DFT results

a-InGaZnO4 at a low density of 5.53 g/cm³, In atom (neighbours O at 2.08, 2.10 and 2.24 Å; H at 1.68 Å; nearest metal In at 3.37 Å; 1.68 Å from the defect) at an O vacancy with one H 2.4 Å away (charge 0; as H on metal; the missing O was bonded to 2 In and 1 Zn; the metals nearest to the vacant site are In at 1.9 Å, In at 2.3 Å, Zn at 2.4 Å, In at 3.2 Å and Zn at 3.3 Å) by r²SCAN (remark: not checked against measurements; a learned potential made the glass; this method's Ga and In couplings were 30 to 70% too small in two measured radicals; the isotropic part lacks core polarization; this form is never the stable one in HSE06) => isotropic ¹¹⁵In HFCC -176 MHz, weakest principal hyperfine coupling to the indium-115 nucleus -164 MHz, principal value of A(¹¹⁵In) with the second-largest magnitude -180 MHz, A_max(¹¹⁵In) (hyperfine principal value of largest magnitude) -185 MHz